Calculated properties

crystal & space group & system & method & remark & rough share of the projected density of states at the Fermi level (on W) [%] & rough share of the projected density of states at the Fermi level (on S) [%] \\
\hline
tungsten & Im-3m, no. 229 & S randomly substituted for W, 6.0 defects per 100 lattice sites & r2SCAN on PBEsol geometries & not fully relaxed & 98 & 2 \\